Relaxed structures from a DFT study of Ir on Co's site at the basal ⟨a⟩ edge dislocation in Co (P63/mmc)

They can include metastable forms and reference structures, such as a clean host or a free molecule. Learned potentials proposed many of the starting structures, and made any amorphous part.

The defect in the dipole's cell (Co743Ir, net moment 1233.8 μB), relaxed in RPBE with the first 504 atoms held:
744
Lattice="39.1538 0 0 0.0682 24.4975 2.1788 0 0 8.7151" pbc="T T T"
Co 9.427 5.296 0.511
Co 12.111 5.293 0.528
Co 4.012 5.225 0.642
Co 6.728 5.303 0.561
Co 14.832 5.261 0.603
Co 38.115 0.956 0.746
Co 1.569 1.085 0.725
Co 4.181 1.202 0.7
Co 14.694 1.227 0.691
Co 6.795 1.272 0.68
Co 9.428 1.291 0.673
Co 12.07 1.279 0.676
Co 32.853 4.818 0.712
Co 35.397 4.888 0.71
Co 37.952 4.985 0.704
Co 1.378 5.101 0.686
Co 17.511 5.135 0.667
Co 35.516 0.841 0.763
Co 5.88 9.446 0.857
Co 10.704 9.447 0.927
Co 8.297 9.457 0.914
Co 13.114 9.45 0.887
Co 8.098 3.301 1.234
Co 10.758 3.294 1.22
Co 2.815 3.167 1.345
Co 16.056 3.208 1.316
Co 5.452 3.277 1.287
Co 13.414 3.287 1.257
Co 34.178 2.823 1.438
Co 36.756 2.914 1.421
Co 0.197 3.033 1.391
Co 26.546 6.84 1.409
Co 29.05 6.818 1.407
Co 31.555 6.834 1.409
Co 24.046 6.899 1.417
Co 34.058 6.886 1.416
Co 21.556 6.989 1.432
Co 36.555 6.968 1.428
Co 39.034 7.077 1.449
Co 26.615 10.937 1.364
Co 29.065 10.918 1.356
Co 31.516 10.929 1.363
Co 24.162 10.996 1.392
Co 33.972 10.98 1.388
Co 21.711 11.099 1.433
Co 36.426 11.074 1.426
Co 36.335 15.195 1.408
Co 19.091 7.109 1.463
Co 2.326 7.209 1.496
Co 16.668 7.256 1.538
Co 19.27 11.233 1.478
Co 38.873 11.199 1.466
Co 2.159 11.333 1.507
Co 16.831 11.371 1.524
Co 38.774 15.333 1.453
Co 2.073 15.455 1.482
Co 4.541 15.55 1.504
Co 7.018 15.61 1.521
Co 9.498 15.634 1.53
Co 11.977 15.621 1.527
Co 14.454 15.571 1.511
Co 4.726 7.351 1.606
Co 4.603 11.448 1.552
Co 7.053 11.51 1.598
Co 9.497 11.519 1.625
Co 11.937 11.513 1.614
Co 14.385 11.471 1.573
Co 7.105 7.394 1.748
Co 14.284 7.38 1.679
Co 9.499 7.357 1.81
Co 11.901 7.366 1.789
Co 8.084 5.301 2.708
Co 10.768 5.293 2.689
Co 13.466 5.29 2.739
Co 31.512 12.983 2.747
Co 2.685 5.163 2.847
Co 16.184 5.202 2.819
Co 5.364 5.279 2.782
Co 24.104 8.946 2.848
Co 26.58 8.887 2.831
Co 29.059 8.865 2.824
Co 31.539 8.88 2.83
Co 34.017 8.931 2.846
Co 33.962 13.03 2.791
Co 36.408 13.135 2.837
Co 36.248 17.255 2.838
Co 36.815 0.895 2.934
Co 0.264 1.021 2.915
Co 2.875 1.147 2.892
Co 5.487 1.244 2.867
Co 16.001 1.18 2.883
Co 8.109 1.286 2.854
Co 10.75 1.288 2.852
Co 13.384 1.26 2.861
Co 31.582 4.795 2.891
Co 34.124 4.849 2.89
Co 36.673 4.933 2.886
Co 0.084 5.042 2.875
Co 18.818 5.07 2.862
Co 21.639 9.041 2.872
Co 36.488 9.019 2.867
Co 38.945 9.135 2.894
Co 19.189 9.169 2.905
Co 2.234 9.27 2.934
Co 38.848 13.268 2.879
Co 2.138 13.397 2.919
Co 16.854 13.429 2.932
Co 38.682 17.392 2.898
Co 2 17.507 2.923
Co 4.494 17.596 2.936
Co 14.507 17.618 2.94
Co 6.996 17.656 2.944
Co 9.501 17.681 2.947
Co 12.005 17.668 2.946
Co 1.774 21.559 2.94
Co 4.356 21.657 2.92
Co 6.929 21.723 2.91
Co 12.077 21.736 2.91
Co 14.652 21.68 2.919
Co 9.502 21.751 2.907
Co 34.22 0.796 2.95
Co 16.754 9.315 2.956
Co 4.665 9.403 2.997
Co 14.325 9.43 3.032
Co 4.591 13.5 2.958
Co 14.402 13.522 2.971
Co 7.047 13.562 2.987
Co 9.499 13.581 2.998
Co 11.949 13.57 2.994
Co 35.703 21.3 3.024
Co 38.328 21.434 2.974
Co 9.501 9.449 3.107
Co 7.091 9.462 3.068
Co 11.908 9.45 3.091
Co 6.774 3.299 3.437
Co 9.428 3.297 3.399
Co 12.088 3.293 3.412
Co 1.503 3.099 3.549
Co 4.133 3.23 3.496
Co 14.736 3.26 3.465
Co 27.841 10.923 3.537
Co 30.29 10.92 3.536
Co 35.466 2.864 3.609
Co 38.051 2.971 3.586
Co 27.798 6.824 3.586
Co 30.302 6.821 3.586
Co 22.799 6.94 3.602
Co 25.295 6.865 3.591
Co 32.807 6.855 3.591
Co 35.308 6.923 3.6
Co 20.319 7.046 3.622
Co 37.798 7.02 3.615
Co 1.109 7.141 3.646
Co 32.744 10.949 3.552
Co 22.936 11.042 3.591
Co 25.389 10.961 3.555
Co 35.2 11.022 3.585
Co 37.65 11.134 3.625
Co 20.49 11.164 3.634
Co 35.12 15.127 3.555
Co 37.553 15.265 3.612
Co 0.845 15.397 3.647
Co 3.142 19.59 3.646
Co 5.689 19.667 3.643
Co 8.231 19.712 3.642
Co 10.772 19.718 3.642
Co 13.314 19.685 3.644
Co 36.955 23.383 3.635
Co 0.411 23.512 3.613
Co 3.012 23.633 3.595
Co 5.606 23.722 3.579
Co 13.402 23.739 3.573
Co 8.2 23.768 3.565
Co 10.802 23.773 3.561
Co 17.873 7.18 3.671
Co 3.531 7.281 3.721
Co 0.939 11.266 3.665
Co 18.051 11.304 3.68
Co 3.38 11.396 3.708
Co 15.61 11.429 3.727
Co 3.305 15.506 3.672
Co 15.69 15.533 3.68
Co 5.779 15.585 3.692
Co 8.258 15.627 3.706
Co 10.738 15.632 3.709
Co 13.216 15.601 3.699
Co 37.147 19.369 3.677
Co 0.583 19.487 3.654
Co 15.473 7.331 3.782
Co 5.828 11.487 3.755
Co 8.277 11.519 3.794
Co 10.717 11.517 3.803
Co 13.16 11.499 3.775
Co 5.916 7.396 3.861
Co 13.095 7.382 3.925
Co 8.299 7.373 3.97
Co 10.701 7.354 3.988
Co 6.728 5.302 4.919
Co 9.427 5.296 4.868
Co 12.111 5.294 4.886
Co 32.736 12.999 4.946
Co 14.694 1.227 5.049
Co 6.795 1.272 5.037
Co 9.428 1.291 5.031
Co 12.07 1.279 5.034
Co 1.378 5.101 5.043
Co 17.511 5.135 5.024
Co 4.011 5.226 4.999
Co 14.831 5.261 4.96
Co 25.342 8.911 5.017
Co 27.82 8.871 5.004
Co 30.299 8.868 5.004
Co 32.779 8.901 5.016
Co 22.87 8.989 5.038
Co 35.254 8.971 5.035
Co 35.186 13.076 4.993
Co 37.628 13.2 5.037
Co 35.048 17.182 4.961
Co 35.516 0.841 5.121
Co 38.115 0.956 5.104
Co 1.569 1.085 5.083
Co 4.181 1.202 5.058
Co 32.853 4.818 5.07
Co 35.397 4.888 5.068
Co 37.952 4.985 5.061
Co 20.412 9.102 5.065
Co 37.719 9.074 5.058
Co 1.014 9.201 5.09
Co 17.97 9.241 5.106
Co 3.45 9.34 5.14
Co 0.915 13.334 5.078
Co 18.077 13.368 5.088
Co 3.363 13.453 5.117
Co 15.628 13.481 5.131
Co 37.459 17.326 5.054
Co 0.76 17.452 5.092
Co 3.245 17.555 5.109
Co 5.744 17.63 5.119
Co 13.257 17.647 5.123
Co 8.248 17.673 5.125
Co 10.753 17.679 5.126
Co 0.477 21.499 5.134
Co 3.067 21.612 5.108
Co 5.642 21.695 5.093
Co 8.215 21.742 5.087
Co 10.789 21.749 5.087
Co 13.364 21.713 5.092
Co 5.88 9.446 5.214
Co 15.539 9.382 5.171
Co 13.114 9.45 5.245
Co 5.819 13.536 5.153
Co 8.274 13.576 5.174
Co 10.724 13.579 5.176
Co 13.175 13.552 5.164
Co 37.018 21.367 5.176
Co 10.704 9.447 5.285
Co 8.297 9.457 5.272
Co 5.452 3.278 5.645
Co 8.099 3.301 5.591
Co 10.759 3.294 5.577
Co 13.414 3.287 5.615
Co 0.197 3.033 5.748
Co 2.815 3.167 5.703
Co 16.056 3.208 5.674
Co 26.615 10.937 5.722
Co 29.065 10.918 5.714
Co 31.516 10.929 5.72
Co 24.162 10.996 5.749
Co 33.972 10.98 5.746
Co 33.904 15.072 5.696
Co 6.902 23.75 5.75
Co 9.5 23.775 5.739
Co 12.103 23.761 5.744
Co 34.178 2.823 5.795
Co 36.756 2.914 5.778
Co 26.546 6.84 5.767
Co 29.05 6.818 5.765
Co 31.555 6.834 5.767
Co 24.046 6.899 5.774
Co 34.058 6.886 5.774
Co 21.556 6.989 5.789
Co 36.555 6.968 5.786
Co 19.091 7.109 5.82
Co 39.034 7.077 5.806
Co 21.711 11.099 5.791
Co 36.426 11.074 5.784
Co 19.27 11.233 5.835
Co 38.873 11.199 5.823
Co 36.335 15.195 5.766
Co 38.774 15.333 5.81
Co 2.073 15.455 5.839
Co 38.447 19.429 5.842
Co 1.865 19.542 5.828
Co 4.416 19.633 5.823
Co 6.96 19.694 5.821
Co 9.501 19.72 5.82
Co 12.043 19.706 5.822
Co 14.587 19.655 5.824
Co 35.649 23.324 5.827
Co 38.261 23.447 5.803
Co 1.712 23.575 5.783
Co 4.309 23.683 5.766
Co 14.7 23.706 5.76
Co 2.326 7.209 5.854
Co 16.668 7.256 5.895
Co 2.159 11.333 5.865
Co 4.603 11.448 5.91
Co 16.831 11.371 5.882
Co 14.385 11.471 5.93
Co 4.541 15.55 5.861
Co 7.018 15.61 5.879
Co 9.498 15.634 5.888
Co 11.977 15.621 5.884
Co 14.454 15.571 5.869
Co 35.831 19.305 5.878
Co 4.726 7.352 5.964
Co 14.284 7.38 6.036
Co 7.053 11.51 5.956
Co 9.497 11.519 5.982
Co 11.937 11.513 5.972
Co 7.105 7.393 6.106
Co 11.901 7.366 6.147
Co 9.498 7.357 6.167
Co 10.768 5.293 7.047
Co 5.364 5.28 7.14
Co 8.084 5.301 7.065
Co 13.467 5.29 7.097
Co 31.512 12.983 7.104
Co 33.962 13.03 7.148
Co 2.875 1.147 7.249
Co 5.487 1.244 7.225
Co 16.001 1.18 7.24
Co 8.109 1.286 7.211
Co 10.75 1.288 7.21
Co 13.385 1.26 7.218
Co 31.582 4.795 7.249
Co 34.124 4.849 7.248
Co 36.673 4.933 7.244
Co 0.084 5.042 7.233
Co 18.818 5.07 7.22
Co 2.685 5.163 7.205
Co 16.184 5.202 7.176
Co 24.104 8.946 7.205
Co 26.58 8.887 7.188
Co 29.059 8.865 7.181
Co 31.539 8.88 7.188
Co 34.017 8.931 7.204
Co 21.639 9.041 7.229
Co 36.488 9.019 7.225
Co 36.408 13.135 7.194
Co 38.848 13.268 7.237
Co 36.248 17.255 7.195
Co 34.22 0.796 7.308
Co 36.815 0.895 7.292
Co 0.264 1.021 7.273
Co 38.945 9.135 7.252
Co 19.189 9.169 7.262
Co 2.234 9.27 7.291
Co 16.754 9.314 7.314
Co 2.138 13.397 7.276
Co 16.854 13.429 7.289
Co 4.591 13.5 7.315
Co 14.402 13.522 7.328
Co 7.047 13.562 7.345
Co 38.682 17.392 7.256
Co 2 17.507 7.28
Co 4.494 17.596 7.293
Co 14.507 17.618 7.297
Co 6.996 17.656 7.302
Co 9.501 17.681 7.305
Co 12.005 17.668 7.304
Co 38.328 21.434 7.332
Co 1.774 21.558 7.298
Co 4.356 21.658 7.278
Co 6.929 21.723 7.268
Co 12.077 21.736 7.267
Co 14.652 21.68 7.276
Co 9.502 21.751 7.265
Co 4.665 9.403 7.354
Co 14.325 9.43 7.389
Co 7.091 9.461 7.426
Co 11.908 9.45 7.449
Co 9.499 13.581 7.356
Co 11.949 13.57 7.351
Co 35.703 21.3 7.382
Co 9.501 9.449 7.464
Co 6.773 3.299 7.794
Co 9.428 3.296 7.756
Co 12.088 3.293 7.769
Co 14.736 3.26 7.823
Co 38.051 2.971 7.944
Co 1.503 3.099 7.906
Co 4.133 3.23 7.853
Co 27.798 6.824 7.944
Co 30.302 6.821 7.944
Co 25.295 6.865 7.948
Co 32.807 6.855 7.948
Co 27.841 10.923 7.894
Co 30.29 10.92 7.894
Co 32.744 10.949 7.909
Co 22.936 11.042 7.948
Co 25.389 10.961 7.912
Co 35.2 11.022 7.943
Co 35.12 15.127 7.912
Co 5.605 23.722 7.937
Co 13.402 23.739 7.93
Co 8.2 23.768 7.922
Co 10.802 23.773 7.919
Co 35.466 2.864 7.967
Co 22.799 6.94 7.959
Co 35.308 6.923 7.958
Co 20.319 7.046 7.98
Co 37.798 7.02 7.973
Co 1.109 7.141 8.003
Co 17.873 7.18 8.028
Co 37.65 11.134 7.982
Co 20.49 11.164 7.992
Co 0.939 11.266 8.022
Co 18.051 11.304 8.037
Co 37.553 15.265 7.969
Co 0.845 15.397 8.005
Co 3.305 15.506 8.03
Co 15.69 15.532 8.037
Co 5.779 15.585 8.049
Co 37.147 19.368 8.035
Co 0.583 19.487 8.012
Co 3.142 19.59 8.003
Co 5.689 19.667 8
Co 8.231 19.712 7.999
Co 10.772 19.718 8
Co 13.314 19.685 8.001
Co 36.955 23.383 7.993
Co 0.411 23.512 7.971
Co 3.012 23.633 7.953
Co 3.531 7.281 8.078
Co 15.473 7.33 8.139
Co 3.38 11.396 8.066
Co 15.61 11.429 8.085
Co 5.828 11.487 8.112
Co 13.16 11.5 8.132
Co 8.258 15.627 8.063
Co 10.738 15.632 8.067
Co 13.216 15.601 8.056
Co 5.916 7.397 8.218
Co 8.276 11.519 8.152
Co 10.717 11.517 8.16
Co 8.298 7.372 8.327
Co 10.701 7.354 8.346
Co 13.095 7.382 8.282
Co 32.736 12.999 9.303
Co 35.186 13.076 9.35
Co 35.048 17.182 9.318
Co 25.342 8.911 9.374
Co 27.82 8.871 9.362
Co 30.299 8.868 9.361
Co 32.779 8.901 9.373
Co 22.87 8.989 9.395
Co 35.254 8.971 9.392
Co 20.412 9.102 9.423
Co 37.719 9.074 9.416
Co 1.014 9.201 9.448
Co 37.628 13.2 9.395
Co 0.915 13.334 9.435
Co 18.077 13.368 9.446
Co 37.459 17.326 9.411
Co 0.76 17.452 9.449
Co 5.642 21.695 9.45
Co 8.215 21.742 9.444
Co 10.789 21.749 9.444
Co 13.364 21.713 9.449
Co 17.97 9.241 9.464
Co 3.45 9.34 9.498
Co 15.539 9.382 9.529
Co 3.363 13.453 9.475
Co 5.819 13.536 9.511
Co 15.628 13.481 9.489
Co 8.274 13.576 9.531
Co 10.724 13.579 9.534
Co 13.175 13.551 9.521
Co 3.245 17.555 9.466
Co 5.744 17.63 9.477
Co 13.257 17.647 9.48
Co 8.248 17.673 9.482
Co 10.753 17.679 9.484
Co 37.018 21.367 9.533
Co 0.477 21.499 9.492
Co 3.066 21.612 9.465
Co 33.904 15.072 10.053
Co 1.712 23.575 10.14
Co 4.309 23.683 10.124
Co 6.902 23.75 10.108
Co 14.7 23.706 10.117
Co 9.5 23.776 10.097
Co 12.103 23.761 10.102
Co 35.831 19.305 10.236
Co 38.447 19.429 10.2
Co 1.865 19.542 10.185
Co 4.416 19.632 10.18
Co 6.96 19.694 10.178
Co 9.501 19.72 10.178
Co 12.043 19.706 10.179
Co 14.587 19.655 10.181
Co 35.649 23.324 10.184
Co 38.261 23.447 10.16
Co 19.92 0.991 0.742
Co 17.307 1.122 0.717
Co 25.227 4.828 0.71
Co 27.77 4.787 0.712
Co 30.312 4.784 0.713
Co 22.677 4.906 0.705
Co 20.112 5.011 0.694
Co 27.733 0.742 0.789
Co 30.331 0.73 0.792
Co 25.127 0.781 0.78
Co 32.925 0.763 0.779
Co 22.522 0.873 0.759
Co 24.246 15.082 1.341
Co 23.879 2.841 1.432
Co 26.459 2.776 1.444
Co 29.035 2.754 1.449
Co 31.607 2.767 1.446
Co 21.292 2.943 1.409
Co 18.687 3.07 1.37
Co 21.818 15.224 1.413
Co 19.378 15.364 1.459
Co 16.924 15.484 1.489
Co 29.08 17.143 2.544
Co 26.682 17.109 2.581
Co 31.479 17.115 2.583
Co 26.63 12.985 2.748
Co 29.071 12.979 2.728
Co 24.303 17.118 2.718
Co 33.858 17.119 2.71
Co 24.179 13.043 2.794
Co 21.735 13.16 2.841
Co 21.91 17.282 2.845
Co 21.224 0.926 2.931
Co 18.614 1.057 2.909
Co 26.499 4.803 2.89
Co 29.041 4.781 2.892
Co 23.953 4.864 2.887
Co 21.397 4.956 2.88
Co 19.297 13.3 2.887
Co 19.474 17.421 2.902
Co 17 17.534 2.926
Co 17.229 21.589 2.936
Co 29.029 0.728 2.973
Co 31.629 0.741 2.965
Co 23.826 0.821 2.956
Co 26.426 0.757 2.974
Co 22.434 21.327 3.017
Co 19.824 21.467 2.969
Ir 25.106 21.216 3.08
Co 27.779 21.206 3.122
Co 30.421 21.201 3.125
Co 33.068 21.209 3.08
Co 27.873 15.044 3.433
Co 30.279 15.045 3.432
Co 17.373 3.141 3.524
Co 25.46 15.044 3.484
Co 32.692 15.042 3.481
Co 25.169 2.806 3.618
Co 27.748 2.76 3.626
Co 30.321 2.753 3.627
Co 32.893 2.79 3.622
Co 22.586 2.888 3.601
Co 19.992 3.002 3.571
Co 23.029 15.144 3.561
Co 20.598 15.294 3.618
Co 15.859 19.615 3.647
Co 21.203 23.416 3.63
Co 18.595 23.547 3.608
Co 15.996 23.663 3.59
Co 18.152 15.427 3.654
Co 23.617 19.227 3.727
Co 34.493 19.244 3.731
Co 20.997 19.396 3.674
Co 18.414 19.517 3.655
Co 29.097 23.214 3.683
Co 31.73 23.22 3.678
Co 23.802 23.328 3.668
Co 26.483 23.267 3.691
Co 34.344 23.275 3.661
Co 26.45 19.162 3.837
Co 29.092 19.201 3.847
Co 31.775 19.196 3.81
Co 27.881 17.128 4.732
Co 30.283 17.133 4.732
Co 25.488 17.098 4.82
Co 32.669 17.1 4.816
Co 25.404 13.007 4.949
Co 27.851 12.979 4.912
Co 30.291 12.978 4.912
Co 22.955 13.095 4.997
Co 20.517 13.229 5.043
Co 23.107 17.189 4.976
Co 25.126 0.775 5.138
Co 32.925 0.763 5.137
Co 22.525 0.866 5.121
Co 19.92 0.99 5.099
Co 17.307 1.122 5.075
Co 25.227 4.83 5.068
Co 27.77 4.787 5.071
Co 30.312 4.783 5.071
Co 22.677 4.906 5.063
Co 20.112 5.011 5.052
Co 20.696 17.354 5.059
Co 18.24 17.481 5.095
Co 15.755 17.579 5.113
Co 18.523 21.531 5.129
Co 15.939 21.639 5.104
Co 27.728 0.734 5.152
Co 30.33 0.728 5.15
Co 34.386 21.243 5.23
Co 21.127 21.397 5.17
Co 26.455 21.204 5.316
Co 29.098 21.204 5.309
Co 31.747 21.198 5.286
Co 23.741 21.259 5.263
Co 26.669 15.038 5.631
Co 29.076 15.048 5.605
Co 31.483 15.038 5.631
Co 18.687 3.07 5.728
Co 24.245 15.084 5.702
Co 23.88 2.84 5.788
Co 26.457 2.775 5.799
Co 29.033 2.75 5.805
Co 31.606 2.766 5.804
Co 21.293 2.941 5.767
Co 21.813 15.216 5.774
Co 19.376 15.364 5.817
Co 16.923 15.483 5.846
Co 19.7 19.458 5.84
Co 17.134 19.569 5.829
Co 25.137 23.253 5.846
Co 22.509 23.353 5.826
Co 19.898 23.481 5.797
Co 17.294 23.609 5.777
Co 25.022 19.215 5.939
Co 22.304 19.324 5.871
Co 27.78 23.219 5.864
Co 30.417 23.212 5.86
Co 33.039 23.241 5.85
Co 27.76 19.197 6.021
Co 30.431 19.199 6.016
Co 33.134 19.204 5.952
Co 26.687 17.112 6.937
Co 29.084 17.142 6.901
Co 31.48 17.114 6.941
Co 26.63 12.986 7.106
Co 29.071 12.979 7.086
Co 24.308 17.14 7.075
Co 33.858 17.119 7.068
Co 26.499 4.803 7.248
Co 29.041 4.78 7.249
Co 23.953 4.863 7.244
Co 21.397 4.955 7.237
Co 24.178 13.043 7.152
Co 21.736 13.159 7.2
Co 19.298 13.3 7.245
Co 21.911 17.279 7.204
Co 26.427 0.75 7.322
Co 29.029 0.725 7.331
Co 31.628 0.74 7.323
Co 23.825 0.816 7.306
Co 21.224 0.924 7.288
Co 18.614 1.057 7.266
Co 19.474 17.421 7.26
Co 17 17.533 7.284
Co 19.823 21.467 7.327
Co 17.229 21.589 7.294
Co 25.098 21.221 7.431
Co 33.067 21.208 7.439
Co 22.437 21.327 7.379
Co 27.771 21.201 7.479
Co 30.422 21.2 7.483
Co 25.459 15.043 7.837
Co 27.873 15.046 7.791
Co 30.279 15.045 7.79
Co 32.692 15.041 7.839
Co 19.994 3.002 7.928
Co 17.374 3.141 7.881
Co 23.032 15.151 7.918
Co 15.996 23.663 7.947
Co 25.169 2.802 7.974
Co 27.745 2.758 7.981
Co 30.32 2.753 7.984
Co 32.892 2.79 7.979
Co 22.589 2.887 7.957
Co 20.598 15.294 7.976
Co 18.152 15.427 8.012
Co 20.998 19.396 8.03
Co 18.414 19.517 8.012
Co 15.859 19.615 8.005
Co 26.453 23.228 8.028
Co 29.095 23.208 8.04
Co 31.73 23.219 8.036
Co 23.825 23.295 8.009
Co 34.345 23.275 8.019
Co 21.204 23.414 7.988
Co 18.595 23.547 7.965
Co 34.493 19.244 8.089
Co 23.648 19.265 8.07
Co 26.38 19.191 8.153
Co 29.088 19.203 8.206
Co 31.774 19.195 8.169
Co 27.882 17.138 9.088
Co 30.284 17.133 9.09
Co 25.501 17.085 9.172
Co 32.669 17.099 9.174
Co 25.405 13.008 9.306
Co 27.852 12.979 9.27
Co 30.291 12.978 9.27
Co 23.118 17.212 9.326
Co 22.955 13.096 9.354
Co 20.517 13.231 9.401
Co 20.7 17.355 9.417
Co 18.241 17.481 9.453
Co 15.755 17.579 9.47
Co 23.758 21.262 9.55
Co 21.129 21.399 9.529
Co 18.524 21.531 9.487
Co 15.939 21.639 9.462
Co 26.448 21.2 9.592
Co 31.746 21.197 9.644
Co 34.386 21.243 9.588
Co 29.093 21.203 9.668
Co 26.67 15.035 9.989
Co 31.483 15.038 9.989
Co 29.076 15.05 9.962
Co 17.294 23.609 10.135
Co 22.305 19.332 10.223
Co 19.701 19.459 10.198
Co 17.134 19.569 10.186
Co 27.773 23.214 10.214
Co 30.414 23.21 10.218
Co 33.039 23.24 10.207
Co 25.139 23.266 10.192
Co 22.512 23.351 10.176
Co 19.899 23.481 10.155
Co 25 19.178 10.274
Co 33.133 19.203 10.309
Co 27.741 19.202 10.368
Co 30.425 19.2 10.373
